DFT results

With RPBE//rev-vdW-DF2, we obtain for the reaction Ti(N(CH3)2)2(Cp)* → Ti(N(CH3)2)2* + (Cp)* on Si-terminated TiSi(210) (axes b < c < a) (remark: this method puts whole depositions too far uphill) a reaction energy E_rxn, non-interacting separate adsorbates of 0.03 eV.
With r2SCAN, we obtain for an O atom (bonded to 2 In and 2 Zn; to 2 In and 1 Zn without the defect; 2.73 Å from the defect) at an O vacancy holding one H (charge -1; as H on metal; the missing O was bonded to 1 In, 1 Ga and 1 Zn; nearest metals Zn at 1.6 Å, In at 2.0 Å, Ga at 2.5 Å, Zn at 3.1 Å and Zn at 3.5 Å) in amorphous InGaZnO4 quenched at 270 K/ps (remark: not checked against measurements; a learned potential made the glass; it may ionize in a larger cell; metals trap two of the electrons, and in HSE06 such forms are almost never as stable as charge +1; includes a lasting rearrangement of the glass; without the cell's charged background, about 0.2 eV higher per unit of positive charge; with the core hole its sign may differ) a ΔE_B(O 1s, initial state) with respect to the pristine-film O average of 0.11 eV and a defect-induced initial-state shift in the O 1s binding energy of the same atom of 0.31 eV.
With ωB97M-V without VV10//ωB97X-D3(BJ), we obtain for gaseous Ge(O)Me (name: methyloxogermanium) a permanent electric dipole moment of 4.25 D.
Calculations on one H2O molecule in a-Al2O3 (at one cell's lowest site, centred 2.35 Å from the nearest atom of the undisturbed glass, closest contact H to O 1.59 Å) with r2SCAN+rVV10 (remark: not checked against measurements; a learned potential made the glass; bonds of the glass change; for the intact gas, which may also react with the glass) yield a solution energy E_sol (gas-phase reference, negative = bound) of -0.87 eV and a ZPE correction to the solution energy of 0.12 eV.
With ωB97M-V//r2SCAN+rVV10, we obtain for a full inhibitor layer of 1,2-ethanedithiol (bound by ethanedithiol → C2H5S2* + H*, opening a bond of the surface) on amorphous SiO2 surface bearing 4.1 OH groups per nm² (1.45 nm² cell, 3.4 molecules per nm²) (remark: r2SCAN+rVV10 missed its lab check on layers' densities and losses; one patch of a glass that a learned potential made; sensitive to the site; the slab has a lower form; this layer may not form) a mean energy of reaction per molecule of -0.40 eV and a reaction energy for returning the most weakly bound molecule to the layer of -0.33 eV.
Calculations on an O atom (bonded to 2 In and 1 Ga; 2.93 Å from the defect) at an O vacancy holding two H (charge 0; as two H on metals; the missing O was bonded to 1 In and 2 Ga; nearest metals Ga at 1.9 Å, Ga at 2.0 Å, In at 2.2 Å, In at 3.2 Å and Ga at 3.2 Å) in amorphous indium gallium oxide with an atomic In:Ga ratio of 1:1 with r2SCAN (remark: such values missed their lab check; a learned potential made the glass; the sign means little, as η is near 1) yield a C_Q (e²qQ/h) of ¹⁷O of 5.82 MHz and an electric field gradient asymmetry parameter of 0.92.
With PBEsol on rescaled r2SCAN geometries, we obtain for one nitrogen atom introduced into the amorphous W2N structure (in one cell, at the most stable site, with nearby atoms W 2.02, W 2.08, W 2.09, W 2.09 Å away, without zero-point energy) (remark: not checked against measurements; the glass itself settled at a site, which makes this unsure; a learned potential made the glass) a lowest site solution energy per atom referenced to gaseous N2 of -1.61 eV.
Calculations on the gas-phase dissociative electron attachment e⁻ + SiMe3(SH) → SiMe2(SH)⁻ + CH3 with B2GP-PLYP-D3(BJ)//ωB97X-D3(BJ) (remark: not checked against measurements) yield a thermodynamic threshold energy at 0 K of 2.46 eV.